| Crystal | Space group | Theory | Remark | Energy of formation [eV/atom] |
|---|---|---|---|---|
| C₁₀H₈P₃O₆V | C2 | LDA | doubtful: it includes the strain energy of another functional's geometry | -0.4 |
| NaLiPb₂S₃ | Cm | HSE06 | - | -0.9 |
| HfTi3C3Si | R3m | PBEsol | - | -0.9 |
| Ag₂RuBr₆ | R3̄ | revTPSS | doubtful: it includes the strain energy of another functional's geometry | -0.3 |
| RhPd₃ | Pmmn | r2SCAN | doubtful | 0.1 |
| Mg₄Sn₃ | Immm | PBEsol | - | -0.2 |
| Mg₂SnZn₂Te₅ | I4̄m2 | PBEsol | - | -0.4 |
| Y₂CuAgSe₄ | Pm | MS2 | doubtful: it includes the strain energy of another functional's geometry | -1.3 |
| ScTiFe₂ | P4/mmm | PET-OMat-S (machine-learned potential) | - | -0.2 |
| Mn₄Rh₄Ir₃RuSi₄ | P4̄3m | PBEsol | - | -0.5 |
| InLaAu₂Zn₂ | C2/m | LDA | - | -0.5 |
| YAl2BN4 | P2/m | PBEsol | - | -0.7 |
| CsNaOsO4 | I-4 | r2SCAN | - | -1.4 |
| NaSbSe₂ | R3̄m | PET-OMat-S (machine-learned potential) | - | -0.6 |
| ordered Ga₀.₅Al₀.₅P₀.₂₅Sb₀.₇₅ | C2 | r2SCAN | - | -0.3 |
| La2AgPtGa4Al8 | I4/mmm | AM05 | doubtful: it includes the strain energy of another functional's geometry | -0.5 |